DFT results

## PdAu$_{4}$ (Immm)
EAM (force field) results
bulk modulus K: 172 GPa

## TiNb$_{3}$Co$_{7}$Al (R3m)
PET-OMat-S (machine-learned potential) results
bulk modulus K: 189 GPa

## Co2As (I4/mmm)
SevenNet-l3i5 (machine-learned potential) results
bulk modulus K: 155 GPa

## MgTi$_{3}$Ru$_{4}$ (R$\bar{3}$m)
r2SCAN results
bulk modulus K: 203 GPa

## Pb$_{2}$MnZnO$_{2}$SeS (P3m1)
MACE-MPA-0 (machine-learned potential) results
bulk modulus K: 40 GPa

## Mn$_{4}$Co$_{8}$Sn$_{3}$Si (R$\bar{3}$m)
PET-OMat-S (machine-learned potential) results
bulk modulus K: 182 GPa

## SrMoSe$_{3}$ (Pm$\bar{3}$m)
PET-MAD-S 1.6 (machine-learned potential) results
bulk modulus K: 67 GPa

## TiNiGe (P$\bar{6}$m2), with the lattice vectors of TiIrGe
r2SCAN results
bulk modulus K: 106 GPa

## Ti$_{4}$Si$_{2}$CN (P$\bar{3}$m1)
r2SCAN results
bulk modulus K: 183 GPa

## GaBN$_{2}$ (R3m)
optB88-vdW results
bulk modulus K: 225 GPa

## Sr5Bi2OTe (P4/mmm), on the lattice of Sr5Bi2OSe
r2SCAN results
bulk modulus K: 46 GPa

## LiSbO3 (R-3c)
r2SCAN results
bulk modulus K: 166 GPa

## Cu$_{3}$AgZn (C2/c)
PBEsol results
bulk modulus K: 144 GPa

## cubic perovskite TlNiF$_{3}$ (Pm$\bar{3}$m)
MACE-MPA-0 (machine-learned potential) results
remark: not the ground state
bulk modulus K: 72 GPa

## HfIr (P4/mmm)
GAM results
bulk modulus K: 196 GPa

## Sr$_{3}$In$_{2}$SnGe (Imm2)
PET-OMat-S (machine-learned potential) results
bulk modulus K: 35 GPa